Computed values

Th3P4-type As$_4$Th$_3$, temperature: 600, bands: hse06, carriers: electrons, doping: 19 by strained cells' levels (r2SCAN, without spin-orbit coupling) -> electron deformation potential 3.5 eV
Cu$_4$O$_5$W (No. 82), temperature: 600, bands: hse06, carriers: holes, doping: 19 by perturbation theory (r2SCAN+U) -> high-frequency dielectric constant ε$_∞$ used in the AMSET calculation 5.7
Al$_2$Fe$_3$Si$_3$ (No. 2), temperature: 300 by hybrid DFT (HSE06) -> lattice part of the thermal conductivity parallel to c at 300 K (Boltzmann transport theory, HSE06 hybrid DFT) 13.49 W/mK
HgS$_4$Tl$_2$ (No. 121), wavelength: 940, thickness: 800, diameter: 10, bias: 2.8, gap: HSE06, bands: hse06 by a photodiode's simulation (drift-diffusion, with HSE06's gap and carriers and r2SCAN+rVV10's spectrum) -> photodiode 3 dB bandwidth 20.88 GHz, photodiode quantum efficiency (QE) at 940 nm 95 %, bandwidth-efficiency product 19.81 GHz, photodiode saturation current density 8156.6 A/cm²
V2O5 (C2) by hybrid DFT (HSE06) -> computed band gap 2.4 eV; vs expt.: V2O5 (Pmmn): band gap 2.34 eV
In$_7$Pd$_9$Se$_4$ (No. 166) by r2SCAN+rVV10 -> ΔE$_f$ -0.5 eV/atom
As2TeSe2 (R-3m) by a fit to the RPA's screening (on r2SCAN's bands) -> screening wavenumber 1.22 Å⁻¹
B$_2$GeMo$_5$ (No. 140), (1 1 2) surface plane by DFT (r2SCAN) -> γ$_{surf}$ 2.7 J m-2
BiIn$_2$S$_4$ (No. 126) by r2SCAN+rVV10 -> cell volume per atom 27 Å³ per atom
FrH (No. 221) by an independent-particle absorption spectrum (r2SCAN, shifted to HSE06's gap) -> computed offset of the absorption edge above E$_g$ 0.05 eV, optical anisotropy Δn (589 nm) 0.000, refractive index at 589 nm 1.95
trigonal Al2 Ga1 K1 P4 Sn1 (P3m1, no. 156) by r2SCAN+rVV10 -> r2SCAN-BTE phonon thermal conductivity at 300 K, maximised over all directions 13.40 W/mK
AuLi$_2$Pd (No. 123) by DFT (r2SCAN) -> r2SCAN electron-phonon resistivity at 300 K in the lowest-resistivity direction 3.46 uOhm cm, ratio of the largest to the smallest principal resistivity calculated with r2SCAN 1.84, r2SCAN electron-phonon resistivity at 77 K in the Ziman approximation 0.67 uOhm cm, r2SCAN relative temperature coefficient of the electron-phonon resistivity, d(ln ρ)/dT, at 300 K 0.377 % per K, electron momentum relaxation time at 300 K (Drude model) 24.1 fs, r2SCAN plasma frequency 7.05 eV
Si$_4$TaW (No. 129) by Meep, on r2SCAN -> ER of the wire-grid polarizer (WGP) at 365 nm 55.3 dB, WGP transmittance at 365 nm 58 %
C$_8$TaTi$_7$ (No. 225) by DFT (r2SCAN) -> magnetic moment 0.0 μB/atom
CaLa$_3$Te$_4$ (No. 221) by r2SCAN+rVV10 -> cell volume per atom 33 Å³ per atom
Ca$_2$O$_8$V$_3$ (No. 12) by r2SCAN+U -> ΔE$_f$ -2.8 eV/atom